Calculations on a Hf_Mg center in rock-salt MgO (charge-state-specific ground-state geometry) with r²SCAN (remark: the supercell may bias an open shell's anisotropy; not checked against measurements) yield a minimum dE_f/dε over defect orientations for biaxial tensile strain in the (001) plane, charge state 0 of -156 meV/%, an upper bound over defect orientations of the formation energy change per unit tensile biaxial strain in the (001) plane, defect charge 0 of -141 meV/%, a minimum ∂E_form/∂ε over orientations, uniaxial tension along [110] with lateral relaxation, charge state 0 of -120 meV/% and a highest slope of formation energy vs. tensile strain among defect orientations, uniaxial stress along [110], charge 0 of -29 meV/%. Calculations on the (Li_Ga + H_i) complex in beta-Ga2O3 (charge-state-specific ground-state geometry) with DD-r2SCAN (remark: the supercell may bias an open shell's anisotropy; not checked against measurements) yield a dE_f/dε for biaxial strain in the (001) plane, tension positive, q = 0 of -92 meV/% and a dE_f/dε (uniaxial stress ∥ [100], tensile ε > 0, q = 0) of -66 meV/%. With r²SCAN, we obtain for a vacancy of O next to a vacancy of O in cubic Y2O3 (space group Ia-3) (in its lowest form at each charge) (remark: the supercell may bias an open shell's anisotropy; not checked against measurements) a minimum dE_f/dε over defect orientations for biaxial tensile strain in the (001) plane, q = +1, EF at the VBM of -29 meV/%, a maximum dE_f/dε over defect orientations for biaxial tensile strain in the (001) plane, q = +1, EF at the VBM of 3 meV/%, a strain sensitivity of the defect formation energy under [110] uniaxial tensile stress, signed minimum over orientations (q = +1, Fermi level at VBM) of -20 meV/% and a max. dE_f/dε over orientations (uniaxial stress ∥ [110], tensile ε > 0, q = +1, EF = E_VBM) of 22 meV/%. Calculations on a N_i center in beta-Si3N4 (space group P6_3/m) (charge-state-specific ground-state geometry) with r²SCAN (remark: the supercell may bias an open shell's anisotropy; not checked against measurements) yield a dE_f/dε for biaxial strain in the (001) plane, tension positive, q = 0 of -423 meV/%, a minimum ∂E_form/∂ε over orientations, uniaxial tension along [100] with lateral relaxation, charge state 0 of -203 meV/% and a highest slope of formation energy vs. tensile strain among defect orientations, uniaxial stress along [100], charge 0 of -22 meV/%. Calculations on Mg on Al's site next to interstitial H in θ-Al2O3 (space group C2/m) (in its lowest form at each charge) with HSEsol (remark: the supercell may bias an open shell's anisotropy; not checked against measurements) yield a formation energy shift per percent of tensile biaxial (001) strain, q = +1, at EF = EV of -180 meV/% and a strain coefficient of the formation energy for uniaxial stress along [100], tension positive, charge state q = +1, EF = VBM of -67 meV/%. With HSE, we obtain for Ag on Si's site in α-quartz SiO2 (space group P3221) (in its lowest form at each charge) (remark: the supercell may bias an open shell's anisotropy; not checked against measurements) a dE_f/dε for biaxial strain in the (001) plane, tension positive, q = 0 of -82 meV/%, a minimum ∂E_form/∂ε over orientations, uniaxial tension along [100] with lateral relaxation, charge state 0 of -70 meV/% and a highest slope of formation energy vs. tensile strain among defect orientations, uniaxial stress along [100], charge 0 of -9 meV/%. With DD-r2SCAN, we obtain for Y on In's site in bixbyite In2O3 (space group Ia-3) (in its lowest form at each charge) (remark: the supercell may bias an open shell's anisotropy; not checked against measurements) a minimum dE_f/dε over defect orientations for biaxial tensile strain in the (001) plane, q = +1, EF at the VBM of -112 meV/%, a maximum dE_f/dε over defect orientations for biaxial tensile strain in the (001) plane, q = +1, EF at the VBM of -27 meV/%, a strain sensitivity of the defect formation energy under [110] uniaxial tensile stress, signed minimum over orientations (q = +1, Fermi level at VBM) of -40 meV/% and a max. dE_f/dε over orientations (uniaxial stress ∥ [110], tensile ε > 0, q = +1, EF = E_VBM) of 21 meV/%. With DD-r2SCAN, we obtain for the (Al_Zn + Va_In) complex in InGaZnO4 (space group P2/m) (ordered cation distribution, stable (not metastable) configuration for each charge state) (remark: the supercell may bias an open shell's anisotropy; not checked against measurements) a formation energy shift per percent of tensile biaxial (001) strain, q = -1, at EF = EV of 100 meV/% and a strain coefficient of the formation energy for uniaxial stress along [100], tension positive, charge state q = -1, EF = VBM of 59 meV/%.